Within r2SCAN+rVV10, K2ZnSiTe4 [I-42m] is found to have a valence-band hole effective mass within the ab plane of 0.60 m_0 and a c-axis hole mass mh,c of 0.87 m_0.